| Formula | Space group | Theory | Nearest neighbours (As–Cl) [Å] | Nearest neighbours (Fr–Cl) [Å] |
|---|---|---|---|---|
| tetragonal Fr₂AsCl₅ | I4mm, tetragonal | r2SCAN+rVV10 | 2.21 | 3.61 |